Simulation summary

When NbTeSe (space group R3m, rhombohedral) is calculated with r²SCAN+rVV10 (remark: metallic, and in good metals electrons carry most of the heat), the B/G is 1.56, the longitudinal sound velocity is 3.38 km/s, the transverse sound velocity is 1.99 km/s, the Debye-averaged speed of sound is 2.20 km/s, the θD is 225 K and the minimum lattice thermal conductivity is 0.48 W/(m K).
When C₂H₅LiO₂ (space group Pbca, orthorhombic) is calculated with r²SCAN+rVV10, the B/G is 2.32, the longitudinal sound velocity is 4.64 km/s, the transverse sound velocity is 2.43 km/s, the Debye-averaged speed of sound is 2.72 km/s, the θD is 408 K and the minimum lattice thermal conductivity is 1.3 W/(m K).